## O vacancy with added SH near the interface of amorphous HfO2 on amorphous In2O3, 0.6 Å into the a-In2O3 from interface 1
HISS results
remark: one site in one model; a lower state of another sort isn't counted; a lower structure may be missing; the passivant doesn't stay bonded at the defect; includes a wider rearrangement of the stack; its depth differs with its charge; not checked against measurements
passivation reaction energy (negative if exothermic) exchanging atoms with orthorhombic S8 and H2 molecules (Fermi level at mid-gap of amorphous In2O3): -2.64 eV
reaction energy for passivating the defect with H2S and liberating 1/2 H2, Fermi level at the middle of the amorphous In2O3 band gap (exothermic negative): -2.14 eV

## Ge_3≡Ge• + SH near the HfO2/Ge(001) interface, 0.6 Å deep in Ge, interface 2, bottom Ge(001)/HfO2 interface
HSE06 results
remark: one site in one model; the site was built around H, so may be tight; a lower structure may be missing; the passivant also bonds to other atoms; includes a wider rearrangement of the stack; a nearby site is lower; a lower state of another sort isn't counted; its depth differs with its charge; not checked against measurements
passivation reaction energy (negative if exothermic) exchanging atoms with orthorhombic S8 and H2 molecules (Fermi level at mid-gap of Ge): -1.37 eV
reaction energy for passivation by H2S with release of 1/2 H2 (EF at Ge mid-gap, negative = exothermic): -0.95 eV

## a Si dangling bond (backed by three O) with added SH near the interface of SiO2 on Si0.5Ge0.5(001) strained to Si, 3.2 Å into the amorphous SiO2 from interface 2
HSE06 results
remark: one site in one model; the site was built around H, so may be tight; a lower structure may be missing; its depth differs with its charge; not checked against measurements
passivation reaction energy (negative if exothermic) exchanging atoms with orthorhombic S8 and H2 molecules (Fermi level at mid-gap of Si0.5Ge0.5): -2.65 eV
passivation energy E_pass (H2S in, 1/2 H2 out, negative = exothermic) at midgap Fermi level of Si0.5Ge0.5: -2.22 eV